| crystal | case | functional | remark | result |
|---|---|---|---|---|
| a-HfO2, initially bare, after adding HBr at 5.0 nm⁻² | recoil ejection of H2O from the surface, one run with H2O recoiling as a unit at an initial 4.162 eV along the outward normal, bound to the surface by 1 O–Hf bond, its O starting 3.60 Å below the uppermost atom, 1.19 nm² supercell at 0 K | r²SCAN molecular dynamics | may be off, as the trajectory didn't conserve energy well; a learned potential made the glass | kinetic energy of the H2O along the normal (at 146.87 fs) 0.28 eV; kinetic energy of the H2O along the normal (at 177.6 fs) 0.25 eV; kinetic energy of the H2O along the normal (at 207.6 fs) 0.27 eV; kinetic energy of the H2O along the normal (at 236.1 fs) 0.28 eV |
| SiO2 α-cristobalite (101) with 4.9 Q3 silanols per nm², subsequently modified by adding 1.2 HF per nm² | recoil ejection of H2O from the surface, non-covalently held H2O, kicked as one body along the outward normal with 0.8522 eV, H depth 0.12 Å from the topmost atom, 1.63 nm² cell, 0 K, one trajectory | r²SCAN molecular dynamics | may be off, as the trajectory didn't conserve energy well | kinetic energy of the H2O along the normal (at 17.8 fs) 0.73 eV; kinetic energy of the H2O along the normal (at 37.3 fs) 0.53 eV; kinetic energy of the H2O along the normal (at 59.8 fs) 0.36 eV; kinetic energy of the H2O along the normal (at 88.3 fs) 0.24 eV |